Ti2Pt2GaSb in I-42d, No. 122 by PBEsol (remark: without LO-TO splitting) => highest Γ-point phonon frequency 285 1/cm
NaAlP2Se6 in C2, No. 5 by MACE-MPA-0+D3(BJ) (machine-learned potential) (remark: without LO-TO splitting) => highest Γ-point phonon frequency 460 1/cm
HgZn4Te5 in I-4m2 by Stillinger-Weber (force field) (remark: without LO-TO splitting) => highest Γ-point phonon frequency 276 1/cm
CaBiBS4 in C2/m, No. 12 by PET-OMat-S+D3(BJ) (machine-learned potential) (remark: without LO-TO splitting) => highest Γ-point phonon frequency 886 1/cm